When 6-atom cobalt nucleus on α-cristobalite SiO$_2$(101) bearing 4.9 single (non-geminal) silanols per nm² (most favorable lying-down configuration) is calculated with r²SCAN+rVV10 (remark: may include a change of the surface itself; the flat form may be barely stable, or a saddle; the flat form isn't level), the shortest Co-Co bond length in the cluster is 2.24 Å, the distance to the nearest surface H atom is 1.98 Å, the Bader net charge on the supported cluster (positive = electron-deficient) is 0.31 e, the cluster net spin magnetic moment from Hirshfeld analysis is 12.0 Bohr magnetons and the adhesion energy relative to the free cluster frozen in its supported geometry (positive = bound) is 1.84 eV.